We ran DFT-PBEsol on the sodium chromium selenide NaCrSe2 in R-3m, No. 166 and found that its formation energy is -0.77 eV per atom.